AM05 gives Ba2Sr2Ag4Sb3As [Cm] (remark: doubtful: it includes the strain energy of another functional's geometry) an energy relative to the composition-weighted average of BaSrAg2Sb2 and BaSrAg2As2 in their P-3m1 forms of 8.047 meV per atom.